First-principles data

crystal & symmetry & system & method & result \\
\hline
magnesium platinum gallium silicide Mg$_4$Pt$_2$GaSi & P$\bar{6}$m2 & - & PBEsol & second-order elastic constant C$_{33}$ 166.8 GPa; second-order elastic constant C$_{44}$ 57.02 GPa; Poisson's ratio ν$_H$ in the Hill approximation 0.237; longitudinal sound speed in the polycrystalline material 5.168 km/s; speed of sound (shear waves, polycrystal) 3.036 km/s; Debye characteristic temperature from elastic data 388.5 K \\
lead tin sulfide PbSnS$_3$ & C2/m & keeping the BaSnS$_3$ lattice & PBEsol & frequency of the lowest Γ-point optical mode (negative values denote imaginary frequencies) -52.04 cm⁻¹ \\